We ran PBEsol on zinc-blende MgSe (F-43m) (+3.6% shear strain between [001] and [110]) and found that its E_strain is 2.353 meV per atom and its shear stress is 0.802 GPa.
When 4H-Ag (under uniaxial strain of -1.2% in the [11-20] direction) is calculated with TM (remark: doubtful), the E_strain is 0.961 meV per atom.
When Al2Cu2S3Te (C2) (biaxially strained by +1.5% in the (100) plane) is calculated with PBEsol, the E_strain is 2.339 meV per atom and the half-trace of the in-plane stress tensor (compression negative) is 1.237 GPa.
When In2SnS (indium tin sulfide) (I-42d) (under uniaxial strain of +0.75% in the [110] direction) is calculated with HSE06, the E_strain is 0.349 meV per atom and the uniaxial normal stress (compression negative) is 0.470 GPa.
We ran r2SCAN on Be3HgS2Se2 (Pmm2) (biaxially strained by +0.8% in the (001) plane) and found that its E_strain is 0.847 meV per atom and its half-trace of the in-plane stress tensor (compression negative) is 0.915 GPa.
When ScAlN2 (scandium aluminum nitride) (P4/mmm) (biaxially strained by -1.2% in the (001) plane) is calculated with PET-MAD-S 1.6 (machine-learned potential), the E_strain is 4.387 meV per atom and the half-trace of the in-plane stress tensor (compression negative) is -6.078 GPa.
We ran LDA+U on O1-NiO2 (+3% [11-20]/[0001] shear strain) (remark: doubtful: it relaxed to a cell whose proportions differ from the given one's by over 8%) and found that its E_strain is 0.503 meV per atom and its shear stress is 0.618 GPa.
When Mg2Hg5S7 (magnesium mercury sulfide) (R3m) (+4.5% [0001]/[1-100] shear strain) is calculated with r2SCAN, the E_strain is 2.253 meV per atom and the shear stress is 0.647 GPa.
When Ge3Si (R3m) (biaxially strained by -1% in the (0001) plane) is calculated with LDA, the E_strain is 2.541 meV per atom and the half-trace of the in-plane stress tensor (compression negative) is -1.894 GPa.
We ran r2SCAN on 4H-SZn (under uniaxial strain of +1% in the [0001] direction) and found that its E_strain is 0.675 meV per atom and its uniaxial normal stress (compression negative) is 1.279 GPa.
When TiTaCr4 (F-43m) (+1% biaxial strain in the (110) plane) is calculated with MACE-MPA-0 (machine-learned potential), the E_strain is 2.270 meV per atom and the half-trace of the in-plane stress tensor (compression negative) is 2.623 GPa.
When 8H-CSi (P63mc) (under uniaxial strain of +1.5% in the [0001] direction) is calculated with PET-MAD-S 1.6 (machine-learned potential), the E_strain is 3.431 meV per atom and the uniaxial normal stress (compression negative) is 7.131 GPa.